Computed values

Mn$_2$BN [P6$_3$/mmc, No. 194]; r2SCAN meta-GGA; bulk modulus K: 180 GPa
ScNbCu2Al2 [I-42d]; r2SCAN meta-GGA; bulk modulus K: 116 GPa
poitevinite (CuSO$_4$·H$_2$O); r²SCAN+U; bulk modulus K: 52 GPa
Cs$_2$FeAuCl$_6$ [I4/mmm, No. 139]; r²SCAN+U+rVV10; bulk modulus K: 26 GPa
TiSiO4 [I41/a]; r2SCAN meta-GGA; bulk modulus K: 230 GPa
orthorhombic antiperovskite Ba$_3$SiO; r²SCAN+rVV10; bulk modulus K: 43 GPa
Ti7V6N13 [R-3]; r2SCAN meta-GGA; bulk modulus K: 277 GPa
TaRhGe [Pnma]; r²SCAN+D4; bulk modulus K: 241 GPa
Nb2Fe3Zn [P63/mmc]; r2SCAN meta-GGA; bulk modulus K: 167 GPa
Ba$_2$Ge [Pnma, No. 62]; r2SCAN meta-GGA; bulk modulus K: 22 GPa
fluorite-type PbO$_2$; r2SCAN meta-GGA; bulk modulus K: 162 GPa [expt.: bulk modulus = 181 GPa (CaF2 type)]
CuSeO$_4$ [Pnma, No. 62]; r²SCAN+U+rVV10; bulk modulus K: 70 GPa